DFT results

Task: estimate the r2SCAN on r2SCAN+rVV10 geometries result for the reaction Ga-O + H2 → Ga-H + H-O of one molecule with one Ga-O bond in glassy InGaZnO4 (at one 2.11 Å bond picked as typical, with the attacked Ga bonded to 5 O, and the leaving O to 1 Zn, 2 In and 1 Ga at angles of 98°, 110° and 139° to the bond) (remark: not checked against measurements; a learned potential made the glass; the search is unsure in glasses with a metal).
Answer: pre-reaction complex (PRC) formation energy from the free gas molecule and the empty glass host 0.46 eV